{"formula": "adsorbate-free β-Ga2O3(010)", "case": "reaction Ga* + 3 H(Me2amd)(g) → Ga vacancy holding 3 H + Ga(Me2amd)3(g) (Me2amd = N,N'-dimethylacetamidinate) at a top Ga atom (originally bonded to 3 O), 1.37 nm² surface cell", "xc": "r2SCAN+rVV10", "remark": "this method missed its lab check on which materials etch; the surface is metastable, as it has a lower form", "overall ΔE per removed atom [eV]": -2.70}
{"formula": "F-terminated α-Al2O3(0001) (15.3 F/nm²)", "case": "reaction Al* + 3 F* + TMEDA(g) → Al vacancy + AlF3(TMEDA)(g) (TMEDA = tetramethylethylenediamine) at a top Al atom (originally bonded to 3 O and 3 F), 1.37 nm² surface cell", "xc": "RPBE//r2SCAN+rVV10", "remark": "not checked against measurements", "overall ΔE per removed atom [eV]": 1.13}
{"formula": "β-ZrF4(100) bearing one additional ZrF4 unit", "case": "reaction Zr* + 4 F* + HNMe2(g) → ZrF3(NMe2)(g) + HF(g) at the added Zr atom (originally bonded to 6 F), 1.54 nm² surface cell", "xc": "r2SCAN+rVV10", "remark": "this method missed its lab check on which materials etch", "overall ΔE per removed atom [eV]": 3.16}
{"formula": "(10-14) NiCl2", "case": "reaction Ni* + 2 Cl* + CH3COOH(g) → Ni vacancy + NiCl(CH3COO)(g) + HCl(g) at a top Ni atom (originally bonded to 5 Cl), 1.44 nm² surface cell", "xc": "rev-vdW-DF2//r2SCAN+rVV10", "remark": "r2SCAN+rVV10 missed its lab check on which materials etch", "overall ΔE per removed atom [eV]": 3.08}
{"formula": "bare wz-ZnO(10-10)", "case": "reaction Zn* + 2 H(Me2amd)(g) → Zn vacancy holding 2 H + Zn(Me2amd)2(g) (Me2amd = N,N'-dimethylacetamidinate) at a top Zn atom (originally bonded to 3 O), 1.34 nm² surface cell", "xc": "r2SCAN+rVV10", "remark": "this method missed its lab check on which materials etch", "overall ΔE per removed atom [eV]": 0.13}
{"formula": "ScF3(100) at its sixfold site", "case": "reaction Sc* + 3 F* + 3 Al(CH3)3(g) → Sc vacancy + Sc(CH3)3(g) + 3 AlF(CH3)2(g) at a top Sc atom (originally bonded to 6 F), 1.62 nm² cell", "xc": "rev-vdW-DF2//r2SCAN+rVV10", "remark": "r2SCAN+rVV10 missed its lab check on which materials etch; includes a rearrangement of the surface; the vacancy's form may be peculiar to r2SCAN+rVV10", "overall ΔE per removed atom [eV]": 6.04}
{"formula": "amorphous HfO2 with 6.7×10¹⁴ F atoms/cm²", "case": "reaction Hf* + 4 F* + 4 CH4(g) → Hf vacancy + Hf(CH3)4(g) + 4 HF(g) at a top Hf atom (originally bonded to 5 F and 1 O), 1.19 nm² surface cell", "xc": "RPBE//r2SCAN+rVV10", "remark": "r2SCAN+rVV10 missed its lab check on which materials etch; one patch of a glass that a learned potential made; the surface is metastable, as it has a lower form", "overall ΔE per removed atom [eV]": 11.08}
{"formula": "GaF3(01-12) slab at its fivefold-coordinated site", "case": "reaction Ga* + 3 F* + 3 Hacac(g) → Ga vacancy + Ga(acac)3(g) + 3 HF(g) at a top Ga atom (originally bonded to 5 F), 2.01 nm² surface cell", "xc": "ωB97M-V//r2SCAN+rVV10", "remark": "r2SCAN+rVV10 missed its lab check on which materials etch", "overall ΔE per removed atom [eV]": 3.17}